Calculated properties

formula  symmetry  theory  result
Li5SbO5  C2/m  r2SCAN  ρ_calc 3.69 g/cm3; energy above the convex hull of competing phases -17 meV per atom; cohesive energy E_c 4.28 eV/atom
AgPbF3  R3c  r2SCAN  ρ_calc 7.76 g/cm3; energy above the convex hull of competing phases 23 meV per atom; cohesive energy E_c 3.64 eV/atom
IrMoTi2  Fm-3m  r2SCAN  ρ_calc 10.59 g/cm3; energy above the convex hull of competing phases -31 meV per atom; cohesive energy E_c 6.21 eV/atom; DOS at the Fermi level 0.94 per eV per atom
Hg9Se  R-3m  r²SCAN+rVV10  ρ_calc 12.30 g/cm3; cohesive energy E_c 0.96 eV/atom; DOS at the Fermi level 0.30 per eV per atom
Cu2LaNaSb2  P-3m1  r2SCAN  ρ_calc 6.11 g/cm3; cohesive energy E_c 3.64 eV/atom; DOS at the Fermi level 0.111 per eV per atom
LiMgCdIn  F-43m  PBEsol  ρ_calc 5.35 g/cm3; DOS at the Fermi level 0.31 per eV per atom
CuBaTeF  P2_1/m  r2SCAN  ρ_calc 6.26 g/cm3; cohesive energy E_c 4.41 eV/atom
TiO4Se  P-1  r2SCAN  ρ_calc 3.94 g/cm3; energy above the convex hull of competing phases 73 meV per atom; cohesive energy E_c 5.08 eV/atom
Ho6BiSbO6  Cm  r2SCAN  ρ_calc 9.22 g/cm3; energy above the convex hull of competing phases 36 meV per atom
Ni2TiNa  Fm-3m  r2SCAN  ρ_calc 5.65 g/cm3; energy above the convex hull of competing phases 617 meV per atom; cohesive energy E_c 3.48 eV/atom; DOS at the Fermi level 0.75 per eV per atom
VAg5S4Cl2  Amm2  r²SCAN+rVV10  ρ_calc 5.16 g/cm3; energy above the convex hull of competing phases 7 meV per atom; cohesive energy E_c 3.51 eV/atom
Au2Al6Si  P-62m  PBEsol  ρ_calc 6.47 g/cm3; DOS at the Fermi level 0.33 per eV per atom